First-principles data

## Li₄Mg₂SiGeO₈ in Pm, #6
MACE-MPA-0 (machine-learned potential) results
lowest optical-branch frequency at the BZ center (negative for an imaginary mode): 128.0 cm-1

## Ti₂MoNiSi₄ in Pm, #6
MACE-MPA-0 (machine-learned potential) results
lowest optical-branch frequency at the BZ center (negative for an imaginary mode): 128.5 cm-1

## Zr3Ag in Pm-3m, -0.5% biaxial strain in the (001) plane
AM05 results
lowest optical-branch frequency at the BZ center (negative for an imaginary mode): 117.8 cm-1

## NaSbSeTe in R3m
DFT-PBEsol results
lowest optical-branch frequency at the BZ center (negative for an imaginary mode): 82.33 cm-1

## Sc₃AlN₄ in I4/mmm, #139
DFT-PBEsol results
remark: doubtful
lowest optical-branch frequency at the BZ center (negative for an imaginary mode): 91.75 cm-1

## NbP in I4₁md, #109, +0.5% isotropic strain within the (001) plane
DFT-PBEsol results
lowest optical-branch frequency at the BZ center (negative for an imaginary mode): 180.9 cm-1

## GeSSe in P3m1, #156
PET-MAD-S 1.6+D3(BJ) (machine-learned potential) results
lowest optical-branch frequency at the BZ center (negative for an imaginary mode): 25.29 cm-1

## SrCaZr₂O₆ in Imm2, #44, at 10 gigapascals
DFT (LDA) results
lowest optical-branch frequency at the BZ center (negative for an imaginary mode): -74.27 cm-1
mean high-frequency relative permittivity: 4.681
directionally averaged long-wavelength refractive index: 2.164

## Na₃Cl₂Br in I4/mmm, #139, +2% isotropic strain within the (110) plane
PW91 results
lowest optical-branch frequency at the BZ center (negative for an imaginary mode): 59.75 cm-1

## MoRu₂Al in Fm-3m, #225, at 3 gigapascals
PET-OMat-S (machine-learned potential) results
lowest optical-branch frequency at the BZ center (negative for an imaginary mode): 179.8 cm-1

## LiCdF₃ in Pm-3m, #221
PET-MAD-S 1.6 (machine-learned potential) results
lowest optical-branch frequency at the BZ center (negative for an imaginary mode): -240.9 cm-1

## Ti₄CrFe₂Cu in R3m, #160
SevenNet-0 (machine-learned potential) results
lowest optical-branch frequency at the BZ center (negative for an imaginary mode): 83.80 cm-1

## GaP, 2D sheet
PET-OMAD-S (machine-learned potential) results
lowest optical-branch frequency at the BZ center (negative for an imaginary mode): -48.81 cm-1

## gray antimony (Sb), ε_biax = +2.25% in the (0001) plane, all other strains zero
WC results
lowest optical-branch frequency at the BZ center (negative for an imaginary mode): 82.19 cm-1

## Pb₂BiTaO₆ in Pmna, #53
vdW-DF-C09 results
lowest optical-branch frequency at the BZ center (negative for an imaginary mode): -153.6 cm-1

## L12 ScPt₃
MACE-MPA-0 (machine-learned potential) results
lowest optical-branch frequency at the BZ center (negative for an imaginary mode): 109.9 cm-1

## In₂GaAlO₆ in P-6m2, #187, -3% isotropic strain within the (0001) plane
DFT-PBE results
lowest optical-branch frequency at the BZ center (negative for an imaginary mode): 83.52 cm-1
mean high-frequency relative permittivity: 4.165
directionally averaged long-wavelength refractive index: 2.041
birefringence n∥ − n⊥ relative to the optic axis: -0.010

## Y2Sc2InN5 in R3m
SevenNet-l3i5 (machine-learned potential) results
lowest optical-branch frequency at the BZ center (negative for an imaginary mode): 83.23 cm-1

## 2H-Si, ε_biax = +3.6% in the (0001) plane, all other strains zero
DFT (r2SCAN) results
lowest optical-branch frequency at the BZ center (negative for an imaginary mode): 113.2 cm-1

## AgSn₂As₂ in R-3m, #166
DFT-PBEsol results
lowest optical-branch frequency at the BZ center (negative for an imaginary mode): 60.23 cm-1

## ScBi2AlO6 in R3
DFT-PBEsol results
lowest optical-branch frequency at the BZ center (negative for an imaginary mode): 97.65 cm-1

## Ta₃VSe₁₀ in Amm2, #38
PET-OMAD-S (machine-learned potential) results
lowest optical-branch frequency at the BZ center (negative for an imaginary mode): -38.60 cm-1

## SrMgGe in F-43m
DFT-PBEsol results
lowest optical-branch frequency at the BZ center (negative for an imaginary mode): 169.5 cm-1
birefringence n∥ − n⊥ relative to the optic axis: 0.000

## HfZrN2 in P4/mmm
PW91 results
lowest optical-branch frequency at the BZ center (negative for an imaginary mode): 171.4 cm-1

## GaZn in P-6m2, #187, using the CdZn cell parameters
PET-OMAD-S (machine-learned potential) results
remark: doubtful: it relaxed to a cell whose proportions differ from the given one's by over 8%
lowest optical-branch frequency at the BZ center (negative for an imaginary mode): -32.69 cm-1

## PbAl2SnO6 in R32
SevenNet-0 (machine-learned potential) results
lowest optical-branch frequency at the BZ center (negative for an imaginary mode): -193.1 cm-1

## MgZnSe₂ in P3m1, #156, +1% [1-100] uniaxial strain
PBEsol+U results
lowest optical-branch frequency at the BZ center (negative for an imaginary mode): 50.79 cm-1
mean high-frequency relative permittivity: 5.908
directionally averaged long-wavelength refractive index: 2.431

## NaLiTa₂S₆ in R3, #146
DFT-PBE results
lowest optical-branch frequency at the BZ center (negative for an imaginary mode): 62.61 cm-1

## Na2MgSn in P63/mmc, -3% biaxial strain in the (0001) plane
DFT-PBEsol results
lowest optical-branch frequency at the BZ center (negative for an imaginary mode): 48.72 cm-1

## Al₂AsSb in P3m1, #156
PBEsol+D3 results
lowest optical-branch frequency at the BZ center (negative for an imaginary mode): 53.40 cm-1

## VZn3 in Pm-3m
SevenNet-0 (machine-learned potential) results
lowest optical-branch frequency at the BZ center (negative for an imaginary mode): 144.2 cm-1

## wurtzite MgO, +3% isotropic strain within the (11-20) plane
vdW-DF results
lowest optical-branch frequency at the BZ center (negative for an imaginary mode): 182.6 cm-1